## Rh₂Cu₂Zn₃ intermetallic (#166), (0001) surface, 6.0 Å film
r2SCAN+SOC results
surface energy per unit area: 1.56 J/m²

## CaIrO4 (P21/c), (010) surface, 10.3 Å film
DFT-LDA results
remark: doubtful: it includes the strain energy of another functional's geometry
surface energy per unit area: 1.38 J/m²